1. monoclinic HfO$_2$ in P2$_1$/c, Sn$_{Hf}$–C$_{O}$ center, on O bonded to 3 Hf at 2.08 Å on average, magnetization 0 μB per cell at charge +2 and 1 μB per cell at charge +1, not the lowest-energy form at charge +1: DD-r²SCAN (remark: it has rearranged away from the named sites; one charge is never the lowest (negative U); such barriers missed their lab check, and real ones can be far lower) Marcus capture barrier (electron capture at charge +2) 0.02 eV
2. diamond cubic Si in Fd-3m, Al on Si's site next to Te on Si's site, net spin 0 μB at charge +1 and 1 μB at charge 0: HISS (remark: depends on the cell's size; such barriers missed their lab check, and real ones can be far lower) Marcus capture barrier (electron capture at charge +1) 0.01 eV
3. wurtzite ZnO in P63mc, Sn on Zn's site next to interstitial H, net spin 1 μB at charge +2 and 0 μB at charge +1: HISS (remark: one charge is never the lowest (negative U); the pair isn't bound at some charges; such barriers missed their lab check, and real ones can be far lower) Marcus capture barrier (electron capture at charge +2) 0.26 eV, classical capture barrier from the configuration-coordinate curves (hole capture at charge +1) 0.07 eV, Marcus capture barrier (hole capture at charge +1) 0.05 eV
4. 4H-CSi, V$_{Si}$–S$_{C}$ center, hk configuration, Si(h) and C(k) sites, total magnetic moment 1 μ_B for q = +1 and 2 μ_B for q = 0: r2SCAN (remark: the spin is unsure; may be a broken-symmetry spin state; such barriers missed their lab check, and real ones can be far lower) Marcus capture barrier (electron capture at charge +1) 1.84 eV, classical capture barrier from the configuration-coordinate curves (hole capture at charge 0) 0.35 eV, Marcus capture barrier (hole capture at charge 0) 0.41 eV
5. AlN, V$_{N}$–Ge$_{Al}$ center, total magnetic moment 0 μB for q = +2 and 1 μB for q = +1: DD-r²SCAN (remark: such barriers missed their lab check, and real ones can be far lower) Marcus capture barrier (electron capture at charge +2) 1.05 eV, Marcus capture barrier (hole capture at charge +1) 1.45 eV
6. AsGa, H$_{i}$–S$_{As}$ center, total magnetic moment 0 μB for q = +2 and 1 μB for q = +1, metastable configuration at q = +2: HISS (remark: one charge is never the lowest (negative U); the pair isn't bound at some charges; other motions may carry the capture; such barriers missed their lab check, and real ones can be far lower) Marcus capture barrier (electron capture at charge +2) 0.01 eV
7. α-Al$_2$O$_3$, point defect W$_{i}$, total magnetic moment 2 μB for q = +2 and 1 μB for q = +1: r2SCAN (remark: such barriers missed their lab check, and real ones can be far lower) Marcus capture barrier (electron capture at charge +2) 0.41 eV
8. wurtzite BeO, point defect B$_{Be}$, total magnetic moment 0 μB for q = -1 and 1 μB for q = -2: HSE06 (remark: it has rearranged away from the named sites; one charge is never the lowest (negative U); from an extrapolated curve; such barriers missed their lab check, and real ones can be far lower) Marcus capture barrier (electron capture at charge -1) 0.48 eV, Marcus capture barrier (hole capture at charge -2) 2.35 eV
9. α-quartz O$_2$Si in P3$_2$21, V$_{Si}$–P$_{Si}$ center, total magnetic moment 0 μB for q = -1 and 1 μB for q = -2: HSE06 (remark: a lower electronic state was found; one charge is never the lowest (negative U); one vibration describes it poorly; from an extrapolated curve; such barriers missed their lab check, and real ones can be far lower) Marcus capture barrier (electron capture at charge -1) 0.10 eV
10. rhombohedral LaAlO3 in R-3c, Co on Al's site, net spin 0 μB at charge 0 and 1 μB at charge -1, in a metastable form at charge -1: r2SCAN (remark: a lower electronic state was found; such barriers missed their lab check, and real ones can be far lower) Marcus capture barrier (electron capture at charge 0) 0.03 eV, classical capture barrier from the configuration-coordinate curves (hole capture at charge -1) 0.68 eV, Marcus capture barrier (hole capture at charge -1) 0.57 eV
11. bixbyite In2O3 in Ia-3, As on O's site, net spin 0 μB at charge +5 and 1 μB at charge +4, in a metastable form at charge +5: r2SCAN (remark: it has rearranged away from the named sites; one charge is never the lowest (negative U); an unsure charge correction; one vibration describes it poorly; the host also self-traps holes; from an extrapolated curve; such barriers missed their lab check, and real ones can be far lower) Marcus capture barrier (hole capture at charge +4) 0.11 eV
12. zinc-blende GaSb in F-43m, vacancy of Ga, net spin 2 μB at charge -1 and 1 μB at charge -2: DD-r²SCAN (remark: the spin is unsure; depends on the cell's size; such barriers missed their lab check, and real ones can be far lower) Marcus capture barrier (electron capture at charge -1) 0.49 eV, Marcus capture barrier (hole capture at charge -2) 0.29 eV
13. GaP, point defect Sb$_{Ga}$, total magnetic moment 0 μB for q = +2 and 1 μB for q = +1: HSE06 (remark: such barriers missed their lab check, and real ones can be far lower) Marcus capture barrier (electron capture at charge +2) 0.77 eV, classical capture barrier from the configuration-coordinate curves (hole capture at charge +1) 0.67 eV, Marcus capture barrier (hole capture at charge +1) 0.61 eV
14. monoclinic Ga$_2$O$_3$, H$_{i}$–V$_{Ga}$ center, on Ga bonded to 4 O at 1.84 Å on average, magnetization 2 μB per cell at charge 0 and 1 μB per cell at charge -1, not the lowest-energy form at charge 0: HSE06 (remark: one charge is never the lowest (negative U); the spin is unsure; the carrier changes its orbital on the way; the host also self-traps holes; such barriers missed their lab check, and real ones can be far lower) Marcus capture barrier (hole capture at charge -1) 0.01 eV
15. ordered Hf$_{0.5}$Zr$_{0.5}$O$_2$ in Pc, H$_{i}$–Al$_{Zr}$ center, total magnetic moment 1 μB for q = -1 and 0 μB for q = -2, metastable configuration at q = -2: r2SCAN (remark: one charge is never the lowest (negative U); one charge would lose its carrier to a band; from an extrapolated curve; such barriers missed their lab check, and real ones can be far lower) Marcus capture barrier (electron capture at charge -1) 0.28 eV
16. anatase O$_2$Ti in I4$_1$/amd, point defect Mg$_{Ti}$, total magnetic moment 1 μB for q = -1 and 0 μB for q = -2: DD-r²SCAN (remark: one charge is never the lowest (negative U); from an extrapolated curve; such barriers missed their lab check, and real ones can be far lower) Marcus capture barrier (electron capture at charge -1) 0.32 eV